crystal; system; theory; remark; result
reaction Pt(CH3)3(Cp)* → Pt(CH3)2(Cp)* + CH3* on Pt(111); -; harmonic transition-state theory on RPBE//rev-vdW-DF2; an adsorbate's ring lies on the surface, and has nearly left its metal; log10 of the backward rate constant in s⁻¹ (300 °C, per site at unit coverages) -9.5
In-Ga-O in the amorphous phase (In:Ga at. ratio 3:1); "O atom (bonded to 3 In and 1 Ga; to 2 In and 2 Ga without the defect; 3.57 Å from the defect) at an O vacancy (charge 0; the missing O was bonded to 2 In and 2 Ga; nearest metals Ga at 1.7 Å, In at 2.3 Å, Ga at 2.4 Å, In at 2.5 Å and Ga at 3.5 Å)"; r²SCAN; "not checked against measurements; a learned potential made the glass; the structure isn't a minimum in HSE06; it may ionize in a larger cell; with the core hole its sign may differ"; "initial-state O 1s binding-energy shift (relative to its element's mean in the defect-free film) -0.06 eV; initial-state O 1s binding-energy shift (relative to the same atom without the defect) -0.31 eV"